Calculated properties

When Ti<sub>2</sub>Al<sub>3</sub> intermetallic (P4/m) is calculated with PBEsol, the calculated electronic band gap is 0.00 eV.